Simulation summary

ordered Hf₀.₅Zr₀.₅O₂ (#59) | PW91 | computed smallest direct gap: 4.119 eV